Computed values

crystal	space group	theory	average DOS within approximately ±0.4 eV of the Fermi level [states/eV per atom]
YAlSi	P31m, trigonal	DFT-HSE06	0.323